With HSE06 on r²SCAN geometries, we obtain for Ga-substituted Si3Ge (P-4m2, 2.08% of Si atoms replaced, dopant density 7.5×10²⁰ cm⁻³) (ordered alloy, periodic array of neutral dopants, site beside 2 Si and 2 Ge, at the undoped r2SCAN lattice, site symmetry mm2, no spin-orbit coupling) (remark: this method missed its lab check; another form is close in energy, and other methods may prefer it) a computed band gap change of the undoped host at the same hole concentration in a jellium background of -0.022 eV, a hole optical effective mass (undoped host, same hole concentration, jellium background) of 0.343 m0 and an unscreened plasma frequency ħω_p (undoped host, same hole density, compensating jellium) of 1.74 eV.